At the DFT-PBEsol level, tetragonal Nb2VPt in P4_2/mmc (ferromagnetic order) shows a magnetic moment per atom of 0.07 μB per atom.